First-principles data

At the scalar-relativistic r2SCAN level, an isolated pair of neutral Se and Ag atoms (lowest electronic state found, relative to the separate atoms) (remark: not checked against measurements) shows an interaction energy (0.3 Å apart) of 9748.3 eV, an interaction energy (0.35 Å apart) of 6548.4 eV, an interaction energy (0.4 Å apart) of 4624.5 eV, an interaction energy (0.45 Å apart) of 3288.5 eV, an interaction energy (0.5 Å apart) of 2341.0 eV and an interaction energy (0.6 Å apart) of 1282.3 eV.
At the scalar-relativistic PBE0 level, a free pair of neutral magnesium and osmium atoms (state: lowest found, energy reference: free atoms) (remark: not checked against measurements) shows an interaction energy (0.6 Å apart) of 727.4 eV, an interaction energy (0.7 Å apart) of 427.2 eV and an interaction energy (0.8 Å apart) of 264.6 eV.
According to scalar-relativistic r2SCAN, a free pair of neutral tin and xenon atoms (state: lowest found, energy reference: free atoms) (remark: not checked against measurements) has an interaction energy (0.8 Å apart) of 774.4 eV, an interaction energy (0.9 Å apart) of 494.8 eV, an interaction energy (1 Å apart) of 317.2 eV, an interaction energy (1.1 Å apart) of 207.5 eV, an interaction energy (1.2 Å apart) of 139.3 eV and an interaction energy (1.3 Å apart) of 95.74 eV.
At the scalar-relativistic CCSD(T) level, a free pair of neutral rhodium and xenon atoms (state: lowest found, energy reference: free atoms) (remark: not checked against measurements) shows an interaction energy (0.8 Å apart) of 679.2 eV, an interaction energy (0.9 Å apart) of 432.7 eV, an interaction energy (1 Å apart) of 278.7 eV, an interaction energy (1.1 Å apart) of 178.4 eV, an interaction energy (1.2 Å apart) of 114.8 eV and an interaction energy (1.3 Å apart) of 74.60 eV.
According to scalar-relativistic r2SCAN, a free pair of neutral oxygen and rhodium atoms (state: lowest found, energy reference: free atoms) (remark: not checked against measurements) has an interaction energy (0.15 Å apart) of 11751.6 eV, an interaction energy (0.2 Å apart) of 6862.6 eV, an interaction energy (0.25 Å apart) of 4275.5 eV, an interaction energy (0.3 Å apart) of 2783.3 eV, an interaction energy (0.35 Å apart) of 1892.7 eV and an interaction energy (0.4 Å apart) of 1339.7 eV.
At the scalar-relativistic MP2 level, a free pair of neutral lithium and silver atoms (state: lowest found, energy reference: free atoms) (remark: not checked against measurements) shows an interaction energy (1.4 Å apart) of 3.755 eV, an interaction energy (1.5 Å apart) of 1.941 eV, an interaction energy (1.6 Å apart) of 0.680 eV, an interaction energy (1.8 Å apart) of -0.825 eV and an interaction energy (2 Å apart) of -1.531 eV.
At the scalar-relativistic r2SCAN level, a free pair of neutral chromium and indium atoms (state: lowest found, energy reference: free atoms) (remark: not checked against measurements) shows an interaction energy (0.6 Å apart) of 1046.2 eV, an interaction energy (0.7 Å apart) of 591.7 eV, an interaction energy (0.8 Å apart) of 357.2 eV, an interaction energy (0.9 Å apart) of 227.8 eV, an interaction energy (1 Å apart) of 150.7 eV and an interaction energy (1.1 Å apart) of 101.5 eV.
At the scalar-relativistic PBE0 level, a free pair of neutral lithium and sulfur atoms (state: lowest found, energy reference: free atoms) (remark: not checked against measurements) shows an interaction energy (1.2 Å apart) of 7.028 eV, an interaction energy (1.3 Å apart) of 3.864 eV, an interaction energy (1.4 Å apart) of 1.601 eV, an interaction energy (1.5 Å apart) of 0.028 eV and an interaction energy (1.6 Å apart) of -1.034 eV.
According to scalar-relativistic LDA, a neutral Hg atom interacting with a second neutral Hg atom in vacuum (state: lowest found, energy reference: free atoms) (remark: not checked against measurements) has an interaction energy (2.8 Å apart) of -0.176 eV and an interaction energy (3 Å apart) of -0.222 eV.
At the scalar-relativistic r2SCAN level, a free pair of neutral potassium and chromium atoms (state: lowest found, energy reference: free atoms) (remark: not checked against measurements) shows an interaction energy (0.5 Å apart) of 909.2 eV, an interaction energy (0.6 Å apart) of 532.4 eV, an interaction energy (0.7 Å apart) of 305.6 eV, an interaction energy (0.8 Å apart) of 179.2 eV, an interaction energy (0.9 Å apart) of 113.8 eV and an interaction energy (1 Å apart) of 75.79 eV.
At the scalar-relativistic PBE0 level, a free pair of neutral phosphorus and vanadium atoms (state: lowest found, energy reference: free atoms) (remark: not checked against measurements) shows an interaction energy (0.45 Å apart) of 1001.0 eV, an interaction energy (0.5 Å apart) of 746.9 eV, an interaction energy (0.6 Å apart) of 444.9 eV, an interaction energy (0.7 Å apart) of 283.4 eV, an interaction energy (0.8 Å apart) of 178.1 eV and an interaction energy (0.9 Å apart) of 108.0 eV.
According to scalar-relativistic r2SCAN, a free pair of neutral carbon and mercury atoms (state: lowest found, energy reference: free atoms) (remark: not checked against measurements) has an interaction energy (1.8 Å apart) of -0.321 eV and an interaction energy (2 Å apart) of -0.916 eV.
At the scalar-relativistic r2SCAN level, an isolated pair of neutral Ru and Cs atoms (lowest electronic state found, relative to the separate atoms) (remark: not checked against measurements) shows an interaction energy (2.4 Å apart) of -0.764 eV.
At the scalar-relativistic LDA level, a free pair of neutral carbon and cesium atoms (state: lowest found, energy reference: free atoms) (remark: not checked against measurements) shows an interaction energy (1 Å apart) of 66.78 eV, an interaction energy (1.1 Å apart) of 42.23 eV, an interaction energy (1.2 Å apart) of 26.23 eV, an interaction energy (1.3 Å apart) of 16.00 eV, an interaction energy (1.4 Å apart) of 9.508 eV and an interaction energy (1.5 Å apart) of 5.377 eV.
At the scalar-relativistic LDA level, a free pair of neutral carbon and gold atoms (state: lowest found, energy reference: free atoms) (remark: not checked against measurements) shows an interaction energy (1.1 Å apart) of 23.87 eV, an interaction energy (1.2 Å apart) of 11.95 eV, an interaction energy (1.3 Å apart) of 4.676 eV, an interaction energy (1.4 Å apart) of 0.298 eV, an interaction energy (1.5 Å apart) of -2.238 eV and an interaction energy (1.6 Å apart) of -3.604 eV.
At the scalar-relativistic LDA level, a free pair of neutral cadmium and tungsten atoms (state: lowest found, energy reference: free atoms) (remark: not checked against measurements) shows an interaction energy (0.4 Å apart) of 7909.4 eV, an interaction energy (0.45 Å apart) of 5455.0 eV, an interaction energy (0.5 Å apart) of 3862.7 eV, an interaction energy (0.6 Å apart) of 2090.8 eV, an interaction energy (0.7 Å apart) of 1195.4 eV and an interaction energy (0.8 Å apart) of 698.2 eV.